the study of adsorption in HSE06+D4 (starting from r2SCAN's structures) run on (001)-oriented CuGeAsTe surface in C2/m finished: energy of adsorption of COOH from the D4-corrected HSE06 hybrid functional = -0.57 eV, energy of adsorption of HCOO from the D4-corrected HSE06 hybrid functional = -0.51 eV, HSE06+D4 adsorption energy difference (COOH minus HCOO) = -0.06 eV